| formula | symmetry | theory | result |
|---|---|---|---|
| Cs2AgYI6 | Fm-3m | r²SCAN+rVV10 shifted to the HSE06 gap | onset of direct absorption at 10 per μm 3.99 eV; direct absorption at 589 nm 0.00 per μm; efficiency of an ideal solar cell 0.5 μm thick by direct absorption 0.1 % |
| K4Ru2OBr10 | I4/mmm | r²SCAN+rVV10 shifted to the HSE06 gap | onset of direct absorption at 10 per μm 1.70 eV; efficiency of an ideal solar cell 0.5 μm thick by direct absorption 25.5 % |
| Cs<sub>2</sub>LiSbBr<sub>6</sub> | #225 | r²SCAN+rVV10 shifted to the HSE06 gap | onset of direct absorption at 10 per μm 3.51 eV; direct absorption at 589 nm 0.00 per μm; efficiency of an ideal solar cell 0.5 μm thick by direct absorption 1.2 % |
| ordered Mg<sub>0.75</sub>Cd<sub>0.25</sub>Te | #215 | r²SCAN+rVV10 shifted to the HSE06 gap | onset of direct absorption at 10 per μm 3.52 eV; direct absorption at 589 nm 0.00 per μm; efficiency of an ideal solar cell 0.5 μm thick by direct absorption 7.1 % |
| bixbyite Al<sub>2</sub>O<sub>3</sub> | #206 | r²SCAN shifted to the HSE06 gap | onset of direct absorption at 10 per μm 8.10 eV; direct absorption at 589 nm 0.00 per μm; efficiency of an ideal solar cell 0.5 μm thick by direct absorption 0.0 % |
| Na2MoO3(SeO3) | P213 | r²SCAN shifted to the HSE06 gap | onset of direct absorption at 10 per μm 5.17 eV; direct absorption at 589 nm 0.00 per μm; efficiency of an ideal solar cell 0.5 μm thick by direct absorption 0.0 % |
| Ca<sub>2</sub>N<sub>2</sub>I | #15 | r²SCAN shifted to the HSE06 gap | onset of direct absorption at 10 per μm 1.40 eV; efficiency of an ideal solar cell 0.5 μm thick by direct absorption 26.2 % |
| Ba3Sr3Sb4As2 | P-62m | r²SCAN+rVV10 shifted to the HSE06 gap | onset of direct absorption at 10 per μm 1.77 eV; efficiency of an ideal solar cell 0.5 μm thick by direct absorption 6.7 % |
| Cs4CdU3O12 | Im-3m | r²SCAN shifted to the HSE06 gap | onset of direct absorption at 10 per μm 4.12 eV; direct absorption at 589 nm 0.00 per μm; efficiency of an ideal solar cell 0.5 μm thick by direct absorption 0.3 % |
| K<sub>2</sub>HfTeO<sub>6</sub> | #225 | r²SCAN shifted to the HSE06 gap | onset of direct absorption at 10 per μm 5.75 eV; direct absorption at 589 nm 0.00 per μm; efficiency of an ideal solar cell 0.5 μm thick by direct absorption 0.0 % |
| ScHO | #216 | r²SCAN shifted to the HSE06 gap | onset of direct absorption at 10 per μm 4.99 eV; direct absorption at 589 nm 0.00 per μm; efficiency of an ideal solar cell 0.5 μm thick by direct absorption 0.0 % |
| BaLaFeTiO<sub>6</sub> | #216 | r²SCAN+U shifted to the HSE06 gap | onset of direct absorption at 10 per μm 4.22 eV; direct absorption at 589 nm 0.00 per μm; efficiency of an ideal solar cell 0.5 μm thick by direct absorption 1.5 % |